Pd8Ge2S in C2/m by r2SCAN -> Pd 4d partial density of states at the Fermi level per eV per Pd atom 0.27, Ge 4s partial density of states at the Fermi level per eV per Ge atom 0.056, Ge 4p partial density of states at the Fermi level per eV per Ge atom 0.31, S 3p partial density of states at the Fermi level per eV per S atom 0.45
Na(O2)4 in R-3m by r2SCAN -> O 2p partial density of states at the Fermi level per eV per O atom 0.044